α-cristobalite SiO2(101) with 4.9 single silanols per nm², band of the bend of OH bonded to Si (one mode per cell) at the reacting site after the step O-H* + Hf(NEt2)4 → O-Hf(NEt2)3* + HNEt2, 1.6 nm² cell | PBEsol (remark: not checked against measurements; the product may have lower forms) | infrared intensity per cell for polarization perpendicular to the surface 19 km/mol
Si(001)-2×1 with all other surface sites capped by H, band of the wag of SiH2 bonded to Cl and Ge (one mode per cell) at the reacting site after the step SiH2Cl2(g) → SiH2Cl* + Cl* (at neighbouring atoms of two dimers in one row (bare Ge and bare Ge)), 2.4 nm² cell | r²SCAN+rVV10 (remark: not checked against measurements; the product may have lower forms) | infrared intensity per cell for polarization perpendicular to the surface 86 km/mol
OH-terminated amorphous InGaZnO₄ (6.9 OH nm⁻²), band of the bend of OH bonded to Al (one mode per cell) at the reacting site after the step O-AlMe(OiPr)* + H2O → O-Al(OH)(OiPr)* + CH4 (earlier: AlMe2(OiPr) monomer binds at O-H and loses Me as CH4), 1.2 nm² cell | PBEsol (remark: not checked against measurements; one small patch, and a learned potential made the glass; the product may have lower forms) | infrared intensity per cell for polarization perpendicular to the surface 98 km/mol
β-Si₃N₄(0001) with 6.0 NH₂/nm² and 6.0 NH/nm², band of the antisymmetric N-H stretch of weakly hydrogen-bonded NH2 bonded to Si (4 modes per cell) at the reacting site before the step N-H* + HfCl4 → N-HfCl3* + HCl, 1.5 nm² cell | rev-vdW-DF2 (remark: not checked against measurements) | infrared intensity per cell for polarization perpendicular to the surface 15 km/mol